Relaxed structures from a DFT study of Hf on Ga's site in GaAlAs2 (P-4m2)

They can include metastable forms and reference structures, such as a clean host or a free molecule. Learned potentials proposed many of the starting structures, and made any amorphous part.

A periodic cell (Al12As24Ga11Hf, charge -1), relaxed in r2SCAN with forces of up to 0.13 eV/Å left:
48
Lattice="-4.0142 -8.0284 -5.6691 4.0142 -8.0284 5.6691 -8.0284 4.0142 5.6691" pbc="T T T"
Al -2.01 -10.042 -2.803
Al -6.007 -6.024 -2.806
Al -1.996 -6.005 -2.804
As -1.991 -12.058 -1.435
As -6.015 -8.029 -1.406
As -2.001 -8.019 -1.428
As -5.971 -4.002 -1.421
As -1.968 -3.992 -1.433
Ga 0.006 -12.074 0.049
Ga -3.997 -12.042 -0.01
Ga -8.021 -8.031 0.012
Ga -3.997 -8.019 0.002
Ga -0.021 -8.031 0.012
Ga -7.96 -4.006 0.012
Ga -3.963 -4.013 0.009
As -3.996 -10.023 1.395
As -0.028 -10.03 1.381
As -8.037 -6.024 1.425
As -4.019 -6.024 1.427
As -0.032 -6.032 1.376
As -8.031 -2.002 1.43
As -4.012 -2.012 1.442
As 0.006 -14.081 1.471
As 0.003 -1.985 1.459
Al 1.966 -10.07 2.789
Al -5.997 -9.996 2.8
Al -2.001 -10.022 2.836
Al -6.032 -6.031 2.844
Al -2.005 -6.036 2.835
Al 1.959 -5.989 2.791
Al -6.025 -2.005 2.85
Al -1.994 -2.004 2.859
As -5.881 -12.037 4.144
As 1.828 -8.036 4.125
As -6.037 -8.031 4.239
As -6.038 -4.019 4.249
As -2.012 -4.026 4.244
As -6.007 -0.002 4.241
As -2.045 -8.03 4.259
Ga -4.041 -8.027 5.677
Ga -0.06 -8.037 5.705
Ga -4.018 -4.023 5.668
Ga -7.995 0.022 5.709
As -4.022 -6.019 7.097
As 0.02 -6.025 7.085
As -4.024 -2.016 7.092
Al -1.984 -6.057 8.479
Hf -4.041 -4.016 11.2
